compound  space group  case  method  remark  result
hexagonal thorium ruthenium boride (ThRu3B2)  P6/mmm, no. 191  neutral point defect V_Ru, periodic cell with 36 atoms  r2SCAN meta-GGA  -  average DOS within approximately ±0.4 eV of the Fermi level 0.595 states/eV per atom
NbSnS2  P63/mmc  As substituting for Sn, 1 in 8  revTPSS  -  average DOS within approximately ±0.4 eV of the Fermi level 0.315 states/eV per atom
tetragonal CoSi2 (cobalt disilicide)  I4/mmm, no. 139  neutral point defect C_i, biaxial ε_∥ = -1.2% on (001), 24 atoms/cell  SCAN  -  average DOS within approximately ±0.4 eV of the Fermi level 0.200 states/eV per atom
Fe3Sn  P63/mmc  neutral Fe-on-Sn antisite, 24-atom cell  DFT (PBEsol)  -  average DOS within approximately ±0.4 eV of the Fermi level 0.908 states/eV per atom; spin polarization near the Fermi level -32.18 %; M_tot per cell 42.44 μB; largest single-site spin moment (m_max) 2.734 μB
rhombohedral intermetallic Ta2V3Mn  R-3m, no. 166  -  DFT (PBE)  -  average DOS within approximately ±0.4 eV of the Fermi level 0.601 states/eV per atom
AgSn2  Fm-3m  In substituting for Sn, 1 in 16  r²SCAN+D3(BJ)+SOC  doubtful  average DOS within approximately ±0.4 eV of the Fermi level 0.462 states/eV per atom
orthorhombic tantalum titanium silicide (TaTi3Si4)  Pmmm, no. 47  point defect Mg_Ti (site 1 of 3), 1 out of 12  r2SCAN meta-GGA  -  average DOS within approximately ±0.4 eV of the Fermi level 0.523 states/eV per atom
orthorhombic intermetallic MnFeCo6  Pmm2, no. 25  -  DFT (PBE)  doubtful  average DOS within approximately ±0.4 eV of the Fermi level 1.281 states/eV per atom; spin polarization near the Fermi level -23.81 %; largest single-site spin moment (m_max) 2.434 μB
monoclinic HfTiCN  Pm, no. 6  -  TPSS  -  average DOS within approximately ±0.4 eV of the Fermi level 0.299 states/eV per atom
hexagonal rhenium diboride  -  -  rSCAN  -  average DOS within approximately ±0.4 eV of the Fermi level 0.209 states/eV per atom
orthorhombic ordered W0.75Mo0.25Si2  Cmmm, no. 65  -  r2SCAN meta-GGA  -  average DOS within approximately ±0.4 eV of the Fermi level 0.096 states/eV per atom
Pt2SSe2Te  Pm  Bi substituting for Te, 1 in 4  PBE+D3(BJ)  -  average DOS within approximately ±0.4 eV of the Fermi level 0.290 states/eV per atom